PBE gives MnV4GeSi2 [I4/mcm] a ΔHf of -0.44 eV per atom.

optB86b-vdW gives NbGe [Fm-3m] a ΔHf of -0.12 eV per atom.

PBE gives ZrGe2SiO8 [P3] a ΔHf of -2.17 eV per atom.

PET-MAD-S 1.6 (machine-learned potential) gives TiSiC2 [P3m1] a ΔHf of -0.27 eV per atom.

rev-vdW-DF2 predicts that Mo3WSe8 [P-6m2] has a ΔHf of -0.65 eV per atom.

PBEsol predicts that NbTaNa2O6 [R3] has a ΔHf of -2.67 eV per atom.

r²SCAN gives SnPbCl6 [Pmma] (remark: doubtful: it includes the strain energy of another functional's geometry) a ΔHf of -0.91 eV per atom.

SevenNet-l3i5 (machine-learned potential) predicts that GeBi2Se2Te2 [R-3m] (remark: doubtful: it relaxed to a cell whose proportions differ from the given one's by over 8%) has a ΔHf of -0.07 eV per atom.

PBE+U gives FeHgNaF6 [P321] a ΔHf of -2.45 eV per atom.

optB88-vdW predicts that HfSi5C6 [P3m1] (remark: doubtful: it includes the strain energy of another functional's geometry) has a ΔHf of -0.25 eV per atom.

r²SCAN gives TaHfPb2O6 [P4/mmm] (remark: doubtful: it includes the strain energy of another functional's geometry) a ΔHf of -2.55 eV per atom.

PBE+D3(BJ) predicts that Zr2S3Te [P3m1] has a ΔHf of -1.48 eV per atom.

PBEsol gives Ti2NbO6 [C222] a ΔHf of -2.81 eV per atom.

MACE-MPA-0 (machine-learned potential) gives jadeite (AlNaSi2O6) [C2/c] a ΔHf of -2.90 eV per atom. As measured, it has a formation enthalpy of -3021 kJ/mol (jadeite, 298 K).

PET-OMat-S (machine-learned potential) gives Sc4In2AlN7 [R3m] a ΔHf of -1.17 eV per atom.

PBEsol predicts that Zr5Mn5Si6 [P31m] (remark: doubtful: it includes the strain energy of another functional's geometry) has a ΔHf of -0.52 eV per atom.